- V3P (space group Pm-3n), As substituting for P, 1 in 8: DFT (r2SCAN) substitution energy E_sub 0.81 eV
- D022 InPd3, Re dopant on an In site (ReIn), 1-in-8 replacement: DFT (PBEsol) substitution energy E_sub 2.56 eV
- purple plague (Al2Au) (space group Fm-3m), Na dopant on an Al site (NaAl), 1-in-32 replacement: DFT (r2SCAN) (remark: doubtful) substitution energy E_sub 1.25 eV
- orthorhombic SnSi5C3Ge3 (space group Pmm2), B dopant on a C site (BC) (site 1 of 3), 1-in-12 replacement: PET-OMAD-S (machine-learned potential) substitution energy E_sub -0.75 eV
- trigonal Sn3Au3CuIn2 (space group P3m1), Mg dopant on an In site (MgIn) (4-fold site), 1-in-8 replacement: r2SCAN+SOC (remark: doubtful: it includes the strain energy of another functional's geometry) substitution energy E_sub -0.79 eV
- cubic CuNi4Ta (space group F-43m), Pd dopant on a Ni site (PdNi), 1-in-16 replacement: hybrid DFT (HSE06) (remark: doubtful: it includes the strain energy of another functional's geometry) substitution energy E_sub 0.20 eV
- hexagonal InZr3N2 (space group P6_3/mmc), O dopant on a N site (ON), 1-in-12 replacement: DFT (r2SCAN) substitution energy E_sub -1.54 eV
- BaZnIn4 (space group P21/m), Rb substituting for Ba, 1 in 4: SevenNet-0 (machine-learned potential) substitution energy E_sub 1.37 eV
- hexagonal Sn6V6Y (space group P6/mmm), Bi dopant on a Sn site (Bi_{Sn}) (6-fold site), 1-in-18 replacement: r2SCAN+SOC substitution energy E_sub 0.86 eV
- cubic PdRh7 (space group Fm-3m), Ag dopant on a Pd site (AgPd), 1-in-4 replacement: DFT (PBEsol) substitution energy E_sub 0.89 eV
- tetragonal CuIr4Y2P3 (space group P-4m2), Te dopant on a P site (TeP) (4-fold site), 1-in-12 replacement: DFT (r2SCAN) substitution energy E_sub 1.70 eV
- trigonal Ti2ZrN3 (space group P-3m1), P dopant on a N site (PN) (site 2 of 4), 1-in-24 replacement: DFT (r2SCAN) substitution energy E_sub 3.52 eV